Calculated properties

formula	case	theory	remark	−k_B d ln k_des/d(1/T) of the gaseous product at 250 °C [eV]	log10 of the desorption rate constant of the gaseous product in s⁻¹ at 250 °C
amorphous SiO₂ with 4.1 OH/nm²	reaction O-H* + PCl3 → O-PCl2* + HCl, 10 Pa gas pressure, 1.45 nm² cell	transition-state theory on optB88-vdW//r²SCAN+rVV10	not checked against measurements; one patch of a glass that a learned potential made; the slab has a lower form	0.30	12.3